Simulation summary

MgTa2O6(0 0 1) surface [P4_2/mnm, no. 136], 18.5 Å thick by GGA-PBE => VBM depth below vacuum 7.48 eV
zincblende CdO(1 1 0) surface, 10.9 Å thick by r2SCAN+D4 => VBM depth below vacuum 5.92 eV
NaSbO2(0 0 1) surface [C2/c, no. 15], 8.7 Å thick by vdW-DF-cx => VBM depth below vacuum 4.53 eV
TiSiC2(11-20) surface [P3m1, no. 156], 9.7 Å thick by GGA-PBEsol => VBM depth below vacuum 4.31 eV
YAl2N3(1 1 0) surface [Cmc2_1, no. 36], 10.0 Å thick by GGA-PBEsol => VBM depth below vacuum 3.80 eV
KNO3 phase IV(0 1 0) surface, 7.9 Å thick by PBEsol+D3 => VBM depth below vacuum 5.81 eV
BiSbTe3, neutral Te-site vacancy (next to 1 Bi and 2 Sb) in a sheet, 20-atom supercell by GGA-PBEsol (remark: doubtful) => VBM depth below vacuum 4.74 eV
SnGe2 [P3m1], (11-20) surface, 8.5 Å film, hydrogen-capped by r²SCAN => VBM depth below vacuum 4.59 eV
Pb2SSe(1 1 0) surface [P2/m, no. 10], 11.0 Å thick by LDA => VBM depth below vacuum 4.85 eV
CsLuS2(11-20) surface [P6_3/mmc, no. 194], 5.9 Å thick by GGA-PBEsol => VBM depth below vacuum 3.84 eV
SnPtS4 [P2/m, no. 10], 2D slab, 4-layer by PBE+D3(BJ) => VBM depth below vacuum 5.87 eV
Si4C(11-20) surface [R3m, no. 160], 3.5 Å thick by GGA-PBEsol => VBM depth below vacuum 5.03 eV
Janus PtSSe [P3m1], sheet, 1 layer by r²SCAN (remark: doubtful) => VBM depth below vacuum 6.64 eV
brucite (MgH2O2), 2D slab, 2-layer by HSE06@PBE => VBM depth below vacuum 5.90 eV
As, 2D slab by MS2 => VBM depth below vacuum 4.65 eV
1T-HfS2 [P-3m1, no. 164], 2D slab, 4-layer by PBE0@PBE => VBM depth below vacuum 7.20 eV
In3Al2As2Sb3(1 0 0) surface [Imm2, no. 44], 4.4 Å thick by PBE+D3(BJ) => VBM depth below vacuum 4.94 eV
InAlN2 [I-42d], (110) surface, 8.2 Å film by BLYP => VBM depth below vacuum 4.98 eV
Sn2S3Se, Zr substituting for Sn (next to 5 S and 1 Se) in a sheet, 1 in 12 by r²SCAN => VBM depth below vacuum 6.46 eV
BaSrF4 [R-3m], (11-20) surface, 8.6 Å film by HSE06@PBE => VBM depth below vacuum 8.25 eV
MgMnS2 [Cm], (010) surface, 5.5 Å film by GGA-PBE (remark: not the ground state) => VBM depth below vacuum 4.44 eV
Ga4Se3S, 2D slab by HSE (remark: doubtful) => VBM depth below vacuum 6.50 eV
ilmenite-type ZnGeO3 [R-3], (11-20) surface, 5.0 Å film by r²SCAN => VBM depth below vacuum 7.37 eV
TiPtSi(0 1 0) surface [Pnma, no. 62], 3.8 Å thick by HSEsol => VBM depth below vacuum 4.58 eV
H3OCl, substitutional S on the O site in a sheet, substituted fraction x = 1/4 by GGA-PBEsol (remark: doubtful: it relaxed to a cell whose proportions differ from the given one's by over 8%) => VBM depth below vacuum 7.53 eV
AgSO3F [C2/m, no. 12], 2D slab, 2-layer by PBE+D3(BJ) => VBM depth below vacuum 6.76 eV
CdZn2Se3(0 1 0) surface [Imm2, no. 44], 12.5 Å thick by PBE0@PBE => VBM depth below vacuum 6.75 eV
AgCl, (001) slab, about 11 Å thick, with sodium in place of the outermost silver by vdW-DF-cx => VBM depth below vacuum 4.71 eV
orthorhombic perovskite SrZrO3(0 0 1) surface [Pnma, no. 62], 8.7 Å thick by RPBE => VBM depth below vacuum 5.28 eV
MgZnBr4 [C2/m, no. 12], 2D slab, 2-layer by PBE+D3(BJ) => VBM depth below vacuum 7.10 eV
H4CdZnO4 [P2/m, no. 10], 2D slab, 1 monolayer by LDA => VBM depth below vacuum 4.29 eV
zincblende SiGe(1 1 0) surface, H-passivated thin film, t = 9.9 Å by LAK => VBM depth below vacuum 4.77 eV